Simulation summary

[HSE06@PBE] In4Se3S, sheet, +2.4% biaxial strain in its plane: calculated Eg (direct) = 1.900 eV
[DFT (PBE)] Y2InN3 in C2/c, monoclinic (remark: doubtful: it includes the strain energy of another functional's geometry): heat of formation = -1.03 eV/atom
[HSE06 hybrid DFT] zinc-blende InN: calculated electronic band gap = 0.47 eV; vs experimental value: band gap 0.61 eV (zincblende, direct)
[PET-MAD-S 1.6+D3(BJ) (machine-learned potential)] ordered WSe1.75Te0.25 in P3m1, trigonal, (0001) biaxial strain, ε = -1.2% (remark: without LO-TO splitting): maximum zone-center phonon frequency (no LO-TO splitting) = 315 1/cm